AgAs$_{2}$ (space group C2/m) by hybrid DFT (HSE06) => magnetic moment 0.00 Bohr magnetons per atom
Sr$_{2}$PaP$_{3}$ (space group Fddd) by r2SCAN+rVV10 => ΔH$_{f}$ -1.40 eV atom⁻¹
NaHg$_{2}$GaTe$_{4}$ (space group I-42m) by HSE06+D3 => magnetic moment 0.00 Bohr magnetons per atom
Mn$_{2}$PdO$_{6}$ (space group Pnnm) by r2SCAN+U => ΔH$_{f}$ -1.39 eV atom⁻¹